When Cr2PtSe2Te4 [P3m1, no. 156] is calculated with HSEsol, the net spin moment is 0.59 μB/atom.
When TiNbCrN3 [P3m1] (on the lattice of TiNbMoN3) is calculated with DFT-PBEsol, the net spin moment is 0.40 μB/atom.
When Bi2FeAlO6 [R3, no. 146] (+1.5% biaxial strain in the (0001) plane) is calculated with B3LYP, the net spin moment is 0.50 μB/atom.
When NaCrTeS4 [P2/m, no. 10] is calculated with SCAN, the net spin moment is 0.43 μB/atom.